DFT results

| formula | space group | case | theory | remark | result |
|---|---|---|---|---|---|
| LuAlSi | Cmcm, orthorhombic | - | optB88-vdW | - | electronic DOS in a window of about ±0.2 eV centered on the Fermi energy 0.286 states/eV per atom |
| AuAg$_{4}$In | - | (100)-oriented film, roughly 13 angstroms thick, using the ordered phase's crystallographic axes, outermost silver atoms replaced by palladium | PBEsol | doubtful | electronic DOS in a window of about ±0.2 eV centered on the Fermi energy 0.311 states/eV per atom |
| TiNb$_{3}$C$_{2}$P$_{2}$ | P3m1, trigonal | (11-20)-oriented surface, t$_{film}$ = 6.5 Å | r2SCAN+SOC | - | electronic DOS in a window of about ±0.2 eV centered on the Fermi energy 0.561 states/eV per atom |
| VSn$_{2}$S$_{6}$ | R-3, rhombohedral | - | BEEF-vdW | - | electronic DOS in a window of about ±0.2 eV centered on the Fermi energy 0.377 states/eV per atom |
| Hf5Zn | Cmmm | - | PBEsol | - | electronic DOS in a window of about ±0.2 eV centered on the Fermi energy 0.943 states/eV per atom; modulus of rigidity (Hill average) 44.68 GPa; Young's modulus E in the Hill approximation 117.9 GPa; VRH Poisson's ratio 0.320; longitudinal wave velocity of the polycrystalline aggregate 3.574 km/s; polycrystalline transverse sound velocity 1.840 km/s |
| ScInAl | P-6m2, hexagonal | (11-20)-oriented surface, t$_{film}$ = 13.9 Å | LDA | - | electronic DOS in a window of about ±0.2 eV centered on the Fermi energy 0.550 states/eV per atom |
| V$_{2}$PtNi$_{8}$ | C2/m, monoclinic | (100)-oriented surface, t$_{film}$ = 12.4 Å | vdW-DF3-opt2 | - | electronic DOS in a window of about ±0.2 eV centered on the Fermi energy 1.154 states/eV per atom |
| PtAg$_{2}$ | P-3m1, trigonal | - | BLYP | - | electronic DOS in a window of about ±0.2 eV centered on the Fermi energy 0.364 states/eV per atom; mean magnitude of the group velocity on the Fermi surface 8.886 10⁵ m/s |
| YWO$_{4}$ | C2/c, monoclinic | (010)-oriented surface, t$_{film}$ = 10.9 Å | PBEsol | - | electronic DOS in a window of about ±0.2 eV centered on the Fermi energy 0.632 states/eV per atom |
| PdAuNiSn$_{2}$ | P3m1, trigonal | (11-20)-oriented surface, t$_{film}$ = 4.4 Å | PBEsol | - | electronic DOS in a window of about ±0.2 eV centered on the Fermi energy 0.578 states/eV per atom |
| Mg$_{4}$AgCu | I422, tetragonal | (100)-oriented surface, t$_{film}$ = 16.2 Å | LDA | - | electronic DOS in a window of about ±0.2 eV centered on the Fermi energy 0.404 states/eV per atom |
| VTeSe$_{4}$ | P-1, triclinic | atomically thin sheet, number of layers: 2 | TM | - | electronic DOS in a window of about ±0.2 eV centered on the Fermi energy 0.373 states/eV per atom |